DFT results

SiOₓ (amorphous, x = 1.75, cell formula Si40O70), reaction Si-O + H2 → Si-H + H-O of one molecule with one Si-O bond, scission of a representative 1.61 Å bond, with 4 O around the attacked silicon and 2 Si subtending 123° at the leaving oxygen
functional: PBE0-D3(BJ) on r2SCAN+rVV10 geometries
remark: the glass is a bond-switching model; the highest of 2 saddles
calculated Eg (Γ point, TS): 6.35 eV